Relaxed structures from a DFT study of Si on P's site at the In core of the 30° Shockley partial in InP (F-43m)

They can include metastable forms and reference structures, such as a clean host or a free molecule. Learned potentials proposed many of the starting structures, and made any amorphous part.

The defect in the dipole's cell (In288P287Si, charge -1), relaxed in r2SCAN:
576
Lattice="22.3452 -20.4671 0.9988 21.172 20.4671 -0.9253 0 0 16.707" pbc="T T T"
P 13.006 9.789 -0.406
In 27.55 7.217 -0.257
P 27.511 9.775 -0.257
In 15.438 10.624 -0.269
In 29.906 10.643 -0.341
P 17.895 6.387 -0.228
P 25.142 6.373 -0.196
In 20.313 7.229 -0.192
P 20.283 9.783 -0.207
In 22.696 10.631 -0.203
P 15.473 13.178 -0.239
P 22.697 13.187 -0.162
In 17.889 14.046 -0.168
In 25.101 14.037 -0.198
In 25.219 3.817 -0.136
P 17.965 16.601 -0.076
P 25.128 16.593 -0.114
In 20.384 17.471 -0.053
In 15.858 0.443 0.032
In 22.938 0.413 0.022
P 13.521 -0.479 0.138
In 27.997 -2.98 0.229
In 13.546 -3.035 0.293
P 32.98 -3.731 0.358
In 11.174 -6.568 0.485
In 32.954 -6.309 0.475
P 11.224 -4.051 0.494
P 8.734 -7.281 0.621
In 6.343 -3.003 0.739
In 35.434 -2.915 0.834
P 6.396 -0.44 0.874
In 4.061 0.471 0.995
P 42.988 -0.442 1.111
In 40.591 0.42 1.174
P 4.408 3.006 1.246
P 35.641 -0.392 1.317
In 6.858 3.837 1.305
P 6.923 6.393 1.42
In 35.932 3.884 1.519
P 9.977 -0.637 1.631
P 35.966 6.44 1.562
In 9.36 7.212 1.615
P 11.892 2.923 1.716
P 33.524 3.126 1.686
In 31.144 7.29 1.705
P 31.126 9.838 1.732
In 11.797 10.682 1.661
In 14.302 3.828 1.842
P 14.245 6.383 1.762
P 28.76 6.387 1.828
P 16.657 9.78 1.829
In 26.31 10.626 1.838
In 28.828 3.824 1.887
P 21.523 6.377 1.903
In 16.671 7.226 1.853
In 23.936 7.223 1.892
P 23.902 9.78 1.882
In 19.074 10.635 1.882
P 19.093 13.191 1.923
P 26.303 13.183 1.875
In 21.505 14.046 1.938
P 31.267 -0.448 1.974
P 19.182 2.974 1.952
P 26.425 2.97 1.957
In 21.596 3.822 1.967
P 21.567 16.603 2.032
In 23.975 17.47 2.003
P 24.168 -0.442 2.109
In 12.245 0.412 2.142
In 19.344 0.426 2.131
In 26.57 0.415 2.074
P 16.943 -0.427 2.183
P 19.535 -17.482 2.302
In 21.936 -16.619 2.252
P 22.007 -14.059 2.336
In 24.42 -13.209 2.341
In 21.993 -6.393 2.338
P 21.926 -3.837 2.261
In 17.099 -2.981 2.298
In 24.341 -2.992 2.268
In 33.522 0.655 2.334
In 17.197 -13.196 2.398
P 17.199 -10.639 2.427
P 24.445 -10.649 2.371
In 19.607 -9.795 2.376
In 26.866 -9.803 2.415
P 19.581 -7.238 2.357
P 26.857 -7.245 2.383
In 14.749 -6.405 2.447
P 14.705 -3.847 2.408
P 29.234 -3.834 2.352
In 31.659 -2.946 2.384
In 29.281 -6.39 2.456
In 9.96 -3.101 2.477
P 31.729 -10.681 2.559
In 12.373 -9.821 2.566
P 12.354 -7.268 2.609
P 34.165 -7.213 2.595
In 7.529 -6.434 2.716
In 36.603 -6.393 2.828
P 7.557 -3.882 2.776
In 7.828 0.433 2.803
P 36.661 -3.838 2.918
In 39.107 -3.005 3.02
P 2.988 -0.438 3.107
P 39.384 -0.457 3.243
In 0.599 0.436 3.17
In 36.987 0.366 3.372
P 8.136 2.933 3.376
P 37.1 2.958 3.577
In 10.593 3.73 3.743
P 10.585 6.313 3.726
In 34.772 7.268 3.666
In 32.384 3.982 3.802
P 32.342 6.514 3.795
In 13.002 7.218 3.832
P 13.007 9.79 3.77
In 29.922 10.661 3.832
In 27.555 7.235 3.917
P 27.521 9.793 3.918
In 15.432 10.641 3.903
P 15.456 13.201 3.932
P 15.525 2.97 3.968
P 30.036 2.968 3.963
In 17.954 3.815 4.026
In 25.218 3.823 4.037
P 17.89 6.37 3.952
P 25.149 6.38 3.978
In 20.308 7.223 3.986
P 20.287 9.78 3.971
In 22.7 10.634 3.975
P 22.715 13.193 4.015
In 17.88 14.046 4.013
In 25.123 14.052 3.979
In 30.128 0.386 4.104
P 22.813 2.971 4.063
P 17.945 16.602 4.118
P 25.191 16.614 4.062
In 20.363 17.466 4.129
P 20.577 -0.438 4.205
P 27.732 -0.449 4.196
In 15.658 0.426 4.234
In 22.971 0.419 4.188
P 23.135 -17.471 4.339
In 25.552 -16.609 4.342
In 20.718 -2.99 4.344
In 18.317 -16.633 4.398
P 25.63 -14.052 4.434
In 20.793 -13.211 4.43
P 23.207 -7.242 4.434
In 18.375 -6.395 4.448
P 18.315 -3.84 4.379
P 25.563 -3.844 4.376
In 27.986 -2.992 4.416
P 13.219 -0.435 4.368
P 18.387 -14.066 4.474
In 28.054 -13.204 4.5
P 20.811 -10.648 4.462
P 28.092 -10.643 4.515
In 15.999 -9.801 4.526
In 23.225 -9.8 4.456
P 15.972 -7.247 4.518
In 25.628 -6.4 4.46
P 32.991 -3.724 4.539
In 13.473 -2.986 4.475
P 13.598 -10.653 4.623
In 30.521 -9.789 4.628
P 30.535 -7.218 4.565
In 11.111 -6.358 4.67
In 32.957 -6.305 4.655
P 11.055 -3.766 4.688
P 8.729 -7.252 4.797
In 6.433 -2.997 4.907
In 35.463 -2.964 5.019
P 6.749 -0.438 4.997
In 4.304 0.43 5.138
In 33.598 0.654 5.132
P 42.89 -0.441 5.295
In 40.494 0.426 5.378
P 4.45 2.985 5.413
P 35.843 -0.47 5.499
In 6.885 3.821 5.462
P 6.935 6.383 5.583
In 35.956 3.893 5.682
P 35.974 6.446 5.743
In 9.365 7.211 5.784
In 11.797 10.681 5.838
P 11.841 2.888 5.923
P 33.565 3.108 5.863
P 14.23 6.36 5.943
In 31.137 7.297 5.899
P 31.123 9.843 5.911
In 14.273 3.797 6.03
In 28.818 3.827 6.031
P 28.754 6.39 5.999
In 16.659 7.215 6.025
P 16.651 9.773 5.995
In 26.308 10.621 6.016
P 19.189 2.974 6.126
P 26.417 2.971 6.129
In 21.601 3.822 6.143
P 21.525 6.376 6.079
In 23.937 7.221 6.066
P 23.901 9.777 6.06
In 19.071 10.629 6.056
P 19.094 13.186 6.094
P 26.297 13.176 6.06
In 21.507 14.046 6.108
P 31.469 -0.381 6.18
P 21.574 16.603 6.196
In 23.982 17.479 6.159
P 16.965 -0.437 6.279
P 24.144 -0.445 6.298
In 19.359 0.424 6.266
In 26.537 0.415 6.27
In 21.921 -16.616 6.431
P 21.922 -3.839 6.447
In 24.336 -2.995 6.449
P 19.515 -17.48 6.479
P 22 -14.056 6.514
In 24.412 -13.198 6.519
P 24.446 -10.64 6.547
P 19.579 -7.236 6.542
In 21.991 -6.394 6.519
P 14.707 -3.856 6.534
P 29.26 -3.812 6.527
In 17.099 -2.989 6.453
In 17.204 -13.192 6.576
P 17.201 -10.635 6.612
In 19.608 -9.794 6.556
In 26.868 -9.794 6.595
P 26.866 -7.234 6.56
In 14.755 -6.412 6.605
In 29.292 -6.374 6.635
In 31.688 -2.905 6.572
In 12.102 0.404 6.563
P 31.73 -10.683 6.734
In 12.371 -9.823 6.702
P 12.356 -7.273 6.698
P 34.162 -7.215 6.774
In 7.523 -6.448 6.906
In 9.925 -3.1 6.917
In 36.597 -6.394 7.021
P 7.526 -3.901 6.999
P 36.643 -3.84 7.131
In 39.081 -2.987 7.212
P 3.017 -0.427 7.188
In 7.684 0.45 7.232
In 0.62 0.436 7.277
P 39.308 -0.435 7.464
In 36.906 0.453 7.627
P 8.092 2.968 7.58
P 9.934 -0.627 7.744
P 37.099 3.013 7.767
In 34.757 7.284 7.841
In 10.561 3.747 7.94
P 10.575 6.324 7.905
P 13.006 9.788 7.945
In 32.371 3.903 7.958
P 32.348 6.462 7.959
In 12.997 7.219 8.008
In 29.905 10.646 8.01
P 15.554 2.976 8.141
P 30.001 2.998 8.128
P 17.895 6.387 8.126
In 27.548 7.218 8.096
P 20.283 9.783 8.149
P 27.511 9.776 8.097
In 15.437 10.628 8.076
P 15.469 13.183 8.101
In 30.183 0.446 8.215
P 22.808 2.967 8.242
In 17.968 3.836 8.196
In 25.217 3.818 8.216
P 25.14 6.374 8.157
In 20.313 7.229 8.162
In 22.696 10.631 8.152
P 22.697 13.187 8.194
In 17.887 14.049 8.184
In 25.102 14.037 8.157
P 25.129 16.592 8.242
P 27.78 -0.433 8.34
P 17.959 16.604 8.283
In 20.381 17.471 8.3
P 20.53 -0.434 8.39
In 15.858 0.443 8.386
In 22.935 0.413 8.372
P 23.143 -17.473 8.502
In 25.561 -16.613 8.499
P 25.574 -3.837 8.549
In 20.7 -2.985 8.522
P 13.521 -0.479 8.492
In 18.328 -16.622 8.587
P 25.633 -14.055 8.599
In 20.796 -13.206 8.611
P 20.817 -10.646 8.64
In 23.229 -9.798 8.635
P 23.213 -7.24 8.61
In 18.361 -6.39 8.627
In 25.632 -6.393 8.635
P 18.292 -3.832 8.558
In 13.546 -3.034 8.647
In 27.997 -2.978 8.586
P 18.391 -14.058 8.655
In 28.06 -13.219 8.666
P 28.092 -10.655 8.689
In 15.982 -9.795 8.705
P 15.952 -7.236 8.699
P 30.529 -7.226 8.743
P 32.979 -3.739 8.721
P 13.571 -10.624 8.799
In 30.518 -9.797 8.803
In 11.174 -6.568 8.839
In 32.952 -6.315 8.837
P 11.225 -4.051 8.848
P 8.734 -7.279 8.974
In 6.344 -3.003 9.094
In 35.423 -2.905 9.214
P 6.397 -0.44 9.228
In 4.062 0.47 9.35
P 42.978 -0.44 9.449
In 40.58 0.422 9.519
P 35.608 -0.38 9.637
P 4.408 3.005 9.601
In 6.858 3.835 9.659
P 6.921 6.39 9.774
In 35.927 3.893 9.88
P 35.965 6.448 9.911
P 9.978 -0.637 9.987
P 33.524 3.125 10.041
In 9.359 7.207 9.969
In 11.794 10.673 10.015
P 11.892 2.923 10.07
P 14.244 6.384 10.116
In 31.143 7.294 10.052
P 31.126 9.841 10.082
In 14.302 3.828 10.196
In 28.825 3.824 10.237
P 28.76 6.388 10.178
In 16.669 7.229 10.204
In 23.936 7.223 10.247
P 16.654 9.784 10.177
P 23.902 9.78 10.237
In 19.072 10.638 10.235
In 26.31 10.626 10.193
P 26.303 13.183 10.23
P 31.262 -0.465 10.328
P 19.182 2.975 10.305
P 26.423 2.969 10.307
In 21.596 3.822 10.321
P 21.523 6.377 10.257
P 19.088 13.194 10.276
In 21.501 14.049 10.291
In 26.566 0.413 10.418
P 21.562 16.605 10.386
In 23.971 17.47 10.356
P 16.944 -0.427 10.536
P 24.165 -0.442 10.458
In 12.245 0.412 10.496
In 19.345 0.426 10.485
In 21.935 -16.619 10.604
P 21.925 -3.837 10.614
In 24.34 -2.993 10.621
P 19.534 -17.481 10.654
P 22.006 -14.06 10.689
In 24.419 -13.211 10.694
P 24.443 -10.651 10.724
In 19.607 -9.793 10.729
P 19.581 -7.237 10.71
P 26.851 -7.249 10.736
In 21.993 -6.392 10.691
P 29.224 -3.842 10.705
In 17.1 -2.98 10.651
In 17.197 -13.193 10.754
P 17.2 -10.636 10.78
In 26.863 -9.807 10.768
In 14.75 -6.404 10.801
In 29.275 -6.397 10.812
P 14.706 -3.847 10.761
In 9.961 -3.102 10.832
In 31.651 -2.962 10.75
In 33.502 0.664 10.763
P 31.726 -10.687 10.913
In 12.373 -9.82 10.922
P 12.354 -7.268 10.963
P 34.161 -7.225 10.951
In 7.53 -6.434 11.071
P 7.558 -3.882 11.131
In 36.599 -6.402 11.175
In 7.827 0.431 11.158
P 36.649 -3.861 11.272
In 39.084 -2.995 11.375
P 2.978 -0.437 11.456
In 0.585 0.434 11.518
P 39.381 -0.449 11.573
In 36.968 0.356 11.743
P 8.136 2.931 11.731
P 37.11 2.969 11.914
In 34.774 7.265 12.023
In 10.592 3.728 12.097
In 32.374 3.996 12.143
P 10.584 6.31 12.08
P 32.339 6.528 12.142
P 13.005 9.786 12.125
In 13.001 7.216 12.186
In 29.923 10.659 12.185
P 15.525 2.971 12.322
P 30.03 2.969 12.31
P 17.888 6.373 12.304
P 25.15 6.379 12.332
In 20.307 7.224 12.34
In 27.557 7.235 12.27
P 20.285 9.782 12.324
P 27.522 9.793 12.272
In 15.431 10.639 12.256
In 22.698 10.635 12.329
P 15.452 13.196 12.283
In 25.12 14.053 12.333
In 30.109 0.387 12.439
P 22.814 2.971 12.416
In 17.953 3.817 12.379
In 25.219 3.821 12.39
P 22.712 13.194 12.368
In 17.872 14.052 12.365
P 25.189 16.615 12.415
P 27.715 -0.453 12.541
In 22.973 0.418 12.54
P 17.934 16.607 12.469
In 20.351 17.47 12.482
P 20.578 -0.438 12.559
In 15.659 0.426 12.588
P 23.13 -17.474 12.692
In 18.314 -16.621 12.75
In 25.547 -16.613 12.696
P 18.316 -3.84 12.732
P 25.559 -3.847 12.729
In 20.718 -2.99 12.698
P 13.22 -0.435 12.722
P 18.393 -14.056 12.828
P 25.626 -14.056 12.788
In 20.796 -13.206 12.784
P 20.812 -10.645 12.816
In 23.226 -9.799 12.81
P 23.205 -7.242 12.788
In 18.376 -6.395 12.802
In 25.626 -6.401 12.814
In 13.474 -2.986 12.828
In 27.982 -2.994 12.769
In 28.049 -13.211 12.853
P 28.085 -10.652 12.869
In 15.999 -9.8 12.881
P 15.973 -7.246 12.872
P 30.521 -7.236 12.919
P 32.977 -3.76 12.884
P 13.6 -10.655 12.977
In 30.513 -9.802 12.981
In 11.112 -6.359 13.025
In 32.941 -6.323 13.008
P 11.056 -3.767 13.042
P 8.73 -7.254 13.15
In 6.431 -2.997 13.261
In 35.444 -2.936 13.362
P 6.741 -0.438 13.351
In 4.295 0.428 13.491
P 42.881 -0.438 13.646
In 33.576 0.66 13.579
In 40.477 0.417 13.726
P 4.446 2.983 13.766
In 6.882 3.818 13.816
Si 35.808 -0.465 13.866
P 6.933 6.38 13.937
In 35.959 3.866 14.032
P 35.975 6.431 14.096
In 9.363 7.208 14.138
P 33.544 3.139 14.204
In 11.794 10.678 14.192
P 11.84 2.888 14.278
P 14.23 6.36 14.298
In 31.14 7.297 14.254
P 31.125 9.843 14.266
In 14.273 3.797 14.385
In 28.818 3.827 14.381
P 21.526 6.376 14.432
P 28.756 6.39 14.353
In 16.658 7.217 14.379
In 23.938 7.221 14.42
P 16.649 9.775 14.351
P 23.901 9.777 14.413
In 19.069 10.631 14.409
In 26.309 10.621 14.369
P 19.091 13.188 14.445
P 26.296 13.176 14.412
P 31.414 -0.38 14.523
P 19.19 2.975 14.479
P 26.417 2.97 14.483
In 21.602 3.821 14.496
In 21.503 14.048 14.46
P 21.57 16.606 14.546
In 23.978 17.48 14.512
P 16.966 -0.437 14.633
In 19.361 0.425 14.62
In 26.536 0.414 14.621
P 24.143 -0.446 14.653
P 19.508 -17.483 14.83
In 21.912 -16.62 14.784
P 21.922 -3.839 14.801
In 17.099 -2.989 14.807
In 24.336 -2.995 14.803
P 21.999 -14.059 14.867
In 17.2 -13.194 14.93
In 24.411 -13.2 14.873
P 24.444 -10.642 14.901
In 19.608 -9.794 14.91
In 26.866 -9.796 14.949
P 19.578 -7.237 14.896
P 26.863 -7.237 14.914
In 21.991 -6.395 14.873
P 14.707 -3.856 14.888
P 29.257 -3.815 14.879
In 31.688 -2.9 14.903
In 12.102 0.404 14.916
P 17.201 -10.636 14.966
In 14.755 -6.412 14.959
In 29.288 -6.375 14.986
P 31.728 -10.687 15.087
In 12.373 -9.826 15.057
P 12.357 -7.275 15.052
P 34.162 -7.221 15.126
In 7.523 -6.449 15.259
In 9.924 -3.1 15.27
In 36.602 -6.406 15.383
P 7.526 -3.902 15.352
P 36.646 -3.867 15.475
P 3.009 -0.425 15.543
In 39.069 -2.983 15.567
In 0.609 0.435 15.631
In 7.682 0.449 15.584
P 39.336 -0.437 15.84
P 8.091 2.968 15.933
In 36.914 0.44 15.954
P 9.932 -0.627 16.095
P 37.106 3.007 16.131
In 34.763 7.276 16.192
In 10.56 3.747 16.294
In 32.367 3.91 16.305
P 10.575 6.324 16.26
P 32.349 6.467 16.319
In 12.996 7.22 16.363
P 15.555 2.976 16.494
P 29.998 3.002 16.483
In 17.968 3.836 16.55
In 30.163 0.45 16.564
P 22.81 2.967 16.597
P 20.532 -0.433 16.745
P 27.769 -0.435 16.7
P 23.138 -17.474 16.855
In 18.325 -16.621 16.939
In 25.557 -16.613 16.853
P 18.292 -3.833 16.912
P 25.574 -3.838 16.904
In 20.7 -2.985 16.876
P 18.394 -14.057 17.008
P 25.632 -14.056 16.953
In 20.797 -13.205 16.963
In 28.06 -13.218 17.02
P 28.092 -10.654 17.043
P 20.818 -10.645 16.994
In 23.23 -9.797 16.989
P 23.213 -7.24 16.965
In 18.36 -6.39 16.981
In 25.632 -6.393 16.989
In 15.982 -9.796 17.058
P 15.952 -7.237 17.054
P 30.531 -7.223 17.095
P 13.573 -10.63 17.154
In 30.519 -9.795 17.155
